Calculated properties

r2SCAN meta-GGA run on orthorhombic B16 Co5 (space group Pmma), (001) slab, outermost layer B (out of 3 B), subsurface B, 2 Co, a half-occupied layer of B, 2 B, 4 B, 2 B (out of 3 B) and 2 B finished: isotropic surface stress f (tensile positive) = 1.8 N/m
DD-RSH-CAM run on Ag2CdSiS4 (space group Pmn21), Ag on Cd's site (remark: further charges may be stable) finished: E(0/-) - E_VBM = 0.40 eV, E_CBM - E(0/-) = 2.34 eV
r2SCAN meta-GGA run on antiperovskite Ni3CdN, (110) slab, outermost layer a half-occupied layer of Ni, subsurface NiCdN finished: γ_surf = 1.79 J/m2
HSE06 hybrid DFT run on GaP (gallium phosphide), point defect Te_P (remark: the host may rearrange around Te_P(-1); at or just beyond a band edge in HSE06) finished: E(+/-) - E_VBM = 2.32 eV, E_CBM - E(+/-) = -0.09 eV
r2SCAN+rVV10 with HSE06 band edges run on orthorhombic Ba1 P4 Te2 (space group Pnma), point defect O_P, on the 4c site with fractional coordinates (0.1, 0.25, 0.67) (remark: further charges may be stable) finished: emission FWHM at 300 K for electron capture in charge state +1 = 0.37 eV
r2SCAN meta-GGA run on rhombohedral N1 Sc2 (space group R-3m), (0001) slab, outermost layer Sc, subsurface N finished: vacuum work function = 3.71 eV
r2SCAN meta-GGA run on Ba2SmNbO6 (space group Fm-3m), (100) surface, ending in O over 2 Ba, from the bulk band edges (remark: 4f levels left out) finished: E_vac − E_CBM = 0.94 eV
r2SCAN+U run on orthorhombic O3 Tm1 V1 (space group Pnma), (121) slab, outermost layer 2 O, subsurface 2 O and O (remark: 4f moments left out) finished: atom-projected moment m of the V atoms closest to the surface = 1.38 μB
r2SCAN with HSE06 band edges run on tetragonal Ge1 Si3 (space group P-4m2), point defect C_Ge, at the allowed chemical potentials that minimize its formation energy finished: defect formation energy at the valence band maximum (q = 0) = 2.08 eV
HSE06 on a learned potential's paths run on zinc-blende gallium nitride, migration of the N vacancy, ion charge: -3, path: the easiest finished: Em = 2.89 eV
r2SCAN+rVV10 run on tetragonal Sn1 Te3 Y4 (space group I4/mmm), (001) slab, outermost layer Y, subsurface 2 Te and, on the other side, outermost layer Y2SnTe, subsurface Y finished: γ_avg = 0.67 J/m2, average of the principal surface stresses (mean of both faces, tension positive) = 1.4 N/m
r2SCAN with HSE06 band edges run on orthorhombic LaInO3 (space group Pnma), interstitial In (remark: further charges may be stable) finished: ZPL position for hole capture by a center of charge +1 = 2.77 eV, Franck-Condon shift dFC for capture of a hole by a center of charge +1 = 1.05 eV, mean phonon energy ħω for hole capture at q = +1 = 46 meV, classical hole capture barrier from the configuration coordinate diagram (initial charge +1) = 0.71 eV, photoluminescence peak energy for radiative recombination of a valence-band hole with the defect in charge state +1 = 1.73 eV, emission bandwidth at 300 K for hole capture by a center of charge +1 = 0.61 eV